PET-OMat-S (machine-learned potential) run on Li4Cl3Br [C2/m, No. 12], neutral lithium vacancy defect (VLi) (next to 1 Br and 5 Cl), biaxially strained by +3% in the (001) plane ({311} in cubic notation), cell of 32 atoms, elemental reference states finished: E_f = 3.36 eV
SevenNet-l3i5+D3(BJ) (machine-learned potential) run on InGaS2 [P-6m2, No. 187], neutral gallium vacancy defect (VGa), 32-atom host supercell, chemical potentials taken from the elemental phases finished: E_f = 2.49 eV
LDA run on Mg2ZnO3, (001) film, approximately 9 Å thick, {110} in cubic notation, with cadmium replacing the outermost magnesium finished: E_vac − E_VBM = 4.80 eV
PBE run on Zn2PI [P3m1, No. 156], (11-20)-oriented surface, thickness t = 8.1 Å finished: E_vac − E_VBM = 5.37 eV